bare Si(100), with buckled dimers (p(2×2)), C atom (bonded to 2 H, C and Ga; C-C 1.52 Å, C-Ga 2.04 Å) of intact adsorbed GaEt3, coverage 0.85 per nm²
functional: r2SCAN+rVV10
remark: at best metastable, as a reacted form is lower
shortest C–H bond: 1.10 angstrom
distance from C to its farthest bonded H neighbor: 1.13 angstrom
vertical offset Δz from the highest non-H atom of the pre-adsorption surface: 2.0 angstrom